{"compound": "cubic ZnS(110)/CuGaS2(110)", "method": "DFT-HSE06", "valence band offset Ev(ZnS) − Ev(CuGaS2) [eV]": -0.95}
{"compound": "LaScO3(100)/BP(110)", "method": "r²SCAN+rVV10 with HSE06 band edges", "valence band offset Ev(LaScO3) − Ev(BP) [eV]": -3.04, "conduction band offset Ec(LaScO3) − Ec(BP) [eV]": 0.85}
{"compound": "BaCO3(100)/ThO2(111)", "method": "r²SCAN+rVV10 with HSE06 band edges", "valence band offset Ev(BaCO3) − Ev(ThO2) [eV]": -0.34, "conduction band offset Ec(BaCO3) − Ec(ThO2) [eV]": -0.11}
{"compound": "Gd2Sn2O7(110)/K3OI(110)", "method": "r²SCAN+rVV10 with HSE06 band edges", "remark": "4f levels left out", "valence band offset Ev(Gd2Sn2O7) − Ev(K3OI) [eV]": -3.07, "conduction band offset Ec(Gd2Sn2O7) − Ec(K3OI) [eV]": -0.87}
{"compound": "IrF3(10-14)/GaAs(110)", "method": "r²SCAN+rVV10 with HSE06 band edges", "valence band offset Ev(IrF3) − Ev(GaAs) [eV]": -0.37, "conduction band offset Ec(IrF3) − Ec(GaAs) [eV]": 1.56}
{"compound": "Ge2Sb2Te5(0001)/CaHBr(001)", "method": "r²SCAN+rVV10 with HSE06 band edges", "valence band offset Ev(Ge2Sb2Te5) − Ev(CaHBr) [eV]": 2.60, "conduction band offset Ec(Ge2Sb2Te5) − Ec(CaHBr) [eV]": -2.22}
{"compound": "Ba3V2O8(0001)/CaPdF6(01-12)", "method": "r²SCAN+rVV10 with HSE06 band edges", "valence band offset Ev(Ba3V2O8) − Ev(CaPdF6) [eV]": 2.88, "conduction band offset Ec(Ba3V2O8) − Ec(CaPdF6) [eV]": 3.79}
{"compound": "I-42d ZnSnAs2(101) on I-42d CdSnAs2(101), fit 3", "method": "r²SCAN+rVV10", "remark": "not checked against measurements", "valence band offset Ev(ZnSnAs2) − Ev(CdSnAs2) [eV]": 0.08, "conduction band offset Ec(ZnSnAs2) − Ec(CdSnAs2) [eV]": 0.36}
{"compound": "I41/amd ScVO4(101) on P-4m2 AlGaAs2(112) [zincblende (110)]", "method": "r²SCAN+rVV10 with HSE06 band edges", "valence band offset Ev(ScVO4) − Ev(AlGaAs2) [eV]": -3.21, "conduction band offset Ec(ScVO4) − Ec(AlGaAs2) [eV]": -0.82}
{"compound": "P-4m2 AlInAs2(112) [zincblende (110)] on F-43m BeTe(110)", "method": "r²SCAN+rVV10 with dielectric-dependent hybrid r²SCAN band edges", "remark": "not checked against measurements", "valence band offset Ev(AlInAs2) − Ev(BeTe) [eV]": 0.23, "conduction band offset Ec(AlInAs2) − Ec(BeTe) [eV]": -0.90}
{"compound": "R-3c Al2O3(0001) on P4/nmm BaHBr(101)", "method": "r²SCAN+rVV10 with HSE06 band edges", "valence band offset Ev(Al2O3) − Ev(BaHBr) [eV]": -1.29, "conduction band offset Ec(Al2O3) − Ec(BaHBr) [eV]": 2.83}
{"compound": "BAs(110)/ZnAl2O4(110)", "method": "r²SCAN+rVV10 with HSE06 band edges", "valence band offset Ev(BAs) − Ev(ZnAl2O4) [eV]": 3.69, "conduction band offset Ec(BAs) − Ec(ZnAl2O4) [eV]": -0.59}